Calculations on AgAlSi2As4 (I-4) (temperature: 300, grain: 50, mass of: Ag, mass: 300.0) with Boltzmann equation in the hybrid HSE06, with Ag's mass set to 300 yield a direction-averaged lattice thermal conductivity κ$_{lat}$ at 300 K from the HSE06 phonon BTE with one element's atomic mass altered of 8.76 W/(m K), a maximum directional κ$_{lat}$ at T = 300 K from the phonon BTE with HSE06 force constants and an artificial mass for one element of 9.17 W/(m K), a lowest directional κ$_{L}$ at 300 K from the HSE06 phonon Boltzmann transport equation with one element's mass modified of 7.94 W/(m K), a lattice thermal conductivity anisotropy ratio κ$_{max}$/κ$_{min}$ at 300 K (BTE, HSE06, one element's mass changed) of 1.16, an isotopically pure κ$_{lat}$ at 300 K (orientational average, phonon BTE, HSE06, mass substitution on one element) of 8.83 W/(m K) and a mean relative phonon linewidth at 300 K (BTE, HSE06, one element's mass changed) of 0.74 %.
Calculations on ZnHfN$_{2}$ (P3m1, #156) (temperature: 300, mass of: Zn, mass: 9.0) with Boltzmann equation in the hybrid HSE06, with Zn's mass set to 9 yield a direction-averaged lattice thermal conductivity κ$_{lat}$ at 300 K from the HSE06 phonon BTE with one element's atomic mass altered of 17.69 W/(m K), a maximum directional κ$_{lat}$ at T = 300 K from the phonon BTE with HSE06 force constants and an artificial mass for one element of 18.66 W/(m K), a lowest directional κ$_{L}$ at 300 K from the HSE06 phonon Boltzmann transport equation with one element's mass modified of 15.75 W/(m K), a lattice thermal conductivity anisotropy ratio κ$_{max}$/κ$_{min}$ at 300 K (BTE, HSE06, one element's mass changed) of 1.18, an isotopically pure κ$_{lat}$ at 300 K (orientational average, phonon BTE, HSE06, mass substitution on one element) of 17.83 W/(m K) and a mean relative phonon linewidth at 300 K (BTE, HSE06, one element's mass changed) of 2.26 %.
Calculations on CuBe$_{2}$BS$_{4}$ (I$\bar{4}$2m, #121) (temperature: 300, mass of: S, mass: 79.0) with Boltzmann equation in the hybrid HSE06, with S's mass set to 79 yield a direction-averaged lattice thermal conductivity κ$_{lat}$ at 300 K from the HSE06 phonon BTE with one element's atomic mass altered of 23.00 W/(m K), a maximum directional κ$_{lat}$ at T = 300 K from the phonon BTE with HSE06 force constants and an artificial mass for one element of 23.78 W/(m K), a lowest directional κ$_{L}$ at 300 K from the HSE06 phonon Boltzmann transport equation with one element's mass modified of 22.61 W/(m K), a lattice thermal conductivity anisotropy ratio κ$_{max}$/κ$_{min}$ at 300 K (BTE, HSE06, one element's mass changed) of 1.05, an isotopically pure κ$_{lat}$ at 300 K (orientational average, phonon BTE, HSE06, mass substitution on one element) of 24.15 W/(m K) and a mean relative phonon linewidth at 300 K (BTE, HSE06, one element's mass changed) of 0.55 %.
With Boltzmann equation in the hybrid HSE06, with Pt's mass set to 69.7, we obtain for Pt$_{2}$Ga$_{2}$O$_{7}$ (C2/m, #12) (temperature: 300, mass of: Pt, mass: 69.7) a direction-averaged lattice thermal conductivity κ$_{lat}$ at 300 K from the HSE06 phonon BTE with one element's atomic mass altered of 20.87 W/(m K), a maximum directional κ$_{lat}$ at T = 300 K from the phonon BTE with HSE06 force constants and an artificial mass for one element of 42.42 W/(m K), a lowest directional κ$_{L}$ at 300 K from the HSE06 phonon Boltzmann transport equation with one element's mass modified of 4.36 W/(m K), a lattice thermal conductivity anisotropy ratio κ$_{max}$/κ$_{min}$ at 300 K (BTE, HSE06, one element's mass changed) of 9.73, an isotopically pure κ$_{lat}$ at 300 K (orientational average, phonon BTE, HSE06, mass substitution on one element) of 21.07 W/(m K) and a mean relative phonon linewidth at 300 K (BTE, HSE06, one element's mass changed) of 0.89 %.
Calculations on LuCu3In2O6 (C2/m) (temperature: 300, grain: 50, mass of: Lu, mass: 114.8) with Boltzmann equation in the hybrid HSE06, with Lu's mass set to 114.8 yield a direction-averaged lattice thermal conductivity κ$_{lat}$ at 300 K from the HSE06 phonon BTE with one element's atomic mass altered of 25.64 W/(m K), a maximum directional κ$_{lat}$ at T = 300 K from the phonon BTE with HSE06 force constants and an artificial mass for one element of 37.83 W/(m K), a lowest directional κ$_{L}$ at 300 K from the HSE06 phonon Boltzmann transport equation with one element's mass modified of 19.12 W/(m K), a lattice thermal conductivity anisotropy ratio κ$_{max}$/κ$_{min}$ at 300 K (BTE, HSE06, one element's mass changed) of 1.98, an isotopically pure κ$_{lat}$ at 300 K (orientational average, phonon BTE, HSE06, mass substitution on one element) of 25.98 W/(m K) and a mean relative phonon linewidth at 300 K (BTE, HSE06, one element's mass changed) of 1.30 %.
With Boltzmann equation in the hybrid HSE06, with Lu's mass set to 26, we obtain for C-type lutetium pyrosilicate (temperature: 300, mass of: Lu, mass: 26.0) a direction-averaged lattice thermal conductivity κ$_{lat}$ at 300 K from the HSE06 phonon BTE with one element's atomic mass altered of 13.14 W/(m K), a maximum directional κ$_{lat}$ at T = 300 K from the phonon BTE with HSE06 force constants and an artificial mass for one element of 14.52 W/(m K), a lowest directional κ$_{L}$ at 300 K from the HSE06 phonon Boltzmann transport equation with one element's mass modified of 11.35 W/(m K), a lattice thermal conductivity anisotropy ratio κ$_{max}$/κ$_{min}$ at 300 K (BTE, HSE06, one element's mass changed) of 1.28, an isotopically pure κ$_{lat}$ at 300 K (orientational average, phonon BTE, HSE06, mass substitution on one element) of 13.17 W/(m K) and a mean relative phonon linewidth at 300 K (BTE, HSE06, one element's mass changed) of 1.43 %.
Calculations on CaV4O11 (Cmcm) (temperature: 300, mass of: Ca, mass: 112.4) with Boltzmann equation in the hybrid HSE06, with Ca's mass set to 112.4 yield a direction-averaged lattice thermal conductivity κ$_{lat}$ at 300 K from the HSE06 phonon BTE with one element's atomic mass altered of 1.77 W/(m K), a maximum directional κ$_{lat}$ at T = 300 K from the phonon BTE with HSE06 force constants and an artificial mass for one element of 3.35 W/(m K), a lowest directional κ$_{L}$ at 300 K from the HSE06 phonon Boltzmann transport equation with one element's mass modified of 0.60 W/(m K), a lattice thermal conductivity anisotropy ratio κ$_{max}$/κ$_{min}$ at 300 K (BTE, HSE06, one element's mass changed) of 5.60, an isotopically pure κ$_{lat}$ at 300 K (orientational average, phonon BTE, HSE06, mass substitution on one element) of 1.77 W/(m K) and a mean relative phonon linewidth at 300 K (BTE, HSE06, one element's mass changed) of 5.70 %.
With Boltzmann equation in the hybrid HSE06, with Na's mass set to 28.1, we obtain for Na$_{6}$Ni$_{3}$Si$_{34}$ (R$\bar{3}$m, #166) (temperature: 300, mass of: Na, mass: 28.1) (remark: without scattering by electrons; metallic, and in good metals electrons carry most of the heat; the lattice part leaves out scattering by electrons, so may be too high) a direction-averaged lattice thermal conductivity κ$_{lat}$ at 300 K from the HSE06 phonon BTE with one element's atomic mass altered of 4.70 W/(m K), a maximum directional κ$_{lat}$ at T = 300 K from the phonon BTE with HSE06 force constants and an artificial mass for one element of 4.77 W/(m K), a lowest directional κ$_{L}$ at 300 K from the HSE06 phonon Boltzmann transport equation with one element's mass modified of 4.66 W/(m K), a lattice thermal conductivity anisotropy ratio κ$_{max}$/κ$_{min}$ at 300 K (BTE, HSE06, one element's mass changed) of 1.02, an isotopically pure κ$_{lat}$ at 300 K (orientational average, phonon BTE, HSE06, mass substitution on one element) of 4.76 W/(m K) and an a-axis lattice thermal conductivity at 300 K (BTE, HSE06, atomic mass of one element modified) of 4.66 W/(m K).
Calculations on magnesite (MgCO3) (R-3c) (temperature: 300, grain: 20, mass of: C, mass: 72.6) with Boltzmann equation in the hybrid HSE06, with C's mass set to 72.6 yield a direction-averaged lattice thermal conductivity κ$_{lat}$ at 300 K from the HSE06 phonon BTE with one element's atomic mass altered of 12.63 W/(m K), a maximum directional κ$_{lat}$ at T = 300 K from the phonon BTE with HSE06 force constants and an artificial mass for one element of 13.57 W/(m K), a lowest directional κ$_{L}$ at 300 K from the HSE06 phonon Boltzmann transport equation with one element's mass modified of 10.76 W/(m K), a lattice thermal conductivity anisotropy ratio κ$_{max}$/κ$_{min}$ at 300 K (BTE, HSE06, one element's mass changed) of 1.26, an isotopically pure κ$_{lat}$ at 300 K (orientational average, phonon BTE, HSE06, mass substitution on one element) of 12.78 W/(m K) and a mean relative phonon linewidth at 300 K (BTE, HSE06, one element's mass changed) of 1.36 %.
With Boltzmann equation in the hybrid HSE06, with Co's mass set to 102.9, we obtain for cobalt(III) oxide (Co$_{2}$O$_{3}$) (Pbcn, #60) (temperature: 300, mass of: Co, mass: 102.9) a direction-averaged lattice thermal conductivity κ$_{lat}$ at 300 K from the HSE06 phonon BTE with one element's atomic mass altered of 61.03 W/(m K), a maximum directional κ$_{lat}$ at T = 300 K from the phonon BTE with HSE06 force constants and an artificial mass for one element of 67.10 W/(m K), a lowest directional κ$_{L}$ at 300 K from the HSE06 phonon Boltzmann transport equation with one element's mass modified of 48.99 W/(m K), a lattice thermal conductivity anisotropy ratio κ$_{max}$/κ$_{min}$ at 300 K (BTE, HSE06, one element's mass changed) of 1.37, an isotopically pure κ$_{lat}$ at 300 K (orientational average, phonon BTE, HSE06, mass substitution on one element) of 61.18 W/(m K) and a mean relative phonon linewidth at 300 K (BTE, HSE06, one element's mass changed) of 0.37 %.
Calculations on ZnMnSe$_{2}$ (I$\bar{4}$2d, #122) (temperature: 300, mass of: Zn, mass: 184.0) with Boltzmann equation in the hybrid HSE06, with Zn's mass set to 184 (remark: without scattering by spins) yield a direction-averaged lattice thermal conductivity κ$_{lat}$ at 300 K from the HSE06 phonon BTE with one element's atomic mass altered of 7.65 W/(m K), a maximum directional κ$_{lat}$ at T = 300 K from the phonon BTE with HSE06 force constants and an artificial mass for one element of 7.80 W/(m K), a lowest directional κ$_{L}$ at 300 K from the HSE06 phonon Boltzmann transport equation with one element's mass modified of 7.58 W/(m K), a lattice thermal conductivity anisotropy ratio κ$_{max}$/κ$_{min}$ at 300 K (BTE, HSE06, one element's mass changed) of 1.03, an isotopically pure κ$_{lat}$ at 300 K (orientational average, phonon BTE, HSE06, mass substitution on one element) of 7.82 W/(m K) and an a-axis lattice thermal conductivity at 300 K (BTE, HSE06, atomic mass of one element modified) of 7.58 W/(m K).
Calculations on CuAu$_{2}$O$_{4}$ (I4$_{1}$/a, #88) (temperature: 300, mass of: Au, mass: 63.5) with Boltzmann equation in the hybrid HSE06, with Au's mass set to 63.5 (remark: without scattering by spins) yield a direction-averaged lattice thermal conductivity κ$_{lat}$ at 300 K from the HSE06 phonon BTE with one element's atomic mass altered of 41.23 W/(m K), a maximum directional κ$_{lat}$ at T = 300 K from the phonon BTE with HSE06 force constants and an artificial mass for one element of 99.15 W/(m K), a lowest directional κ$_{L}$ at 300 K from the HSE06 phonon Boltzmann transport equation with one element's mass modified of 12.27 W/(m K), a lattice thermal conductivity anisotropy ratio κ$_{max}$/κ$_{min}$ at 300 K (BTE, HSE06, one element's mass changed) of 8.08, an isotopically pure κ$_{lat}$ at 300 K (orientational average, phonon BTE, HSE06, mass substitution on one element) of 41.68 W/(m K) and an a-axis lattice thermal conductivity at 300 K (BTE, HSE06, atomic mass of one element modified) of 12.27 W/(m K).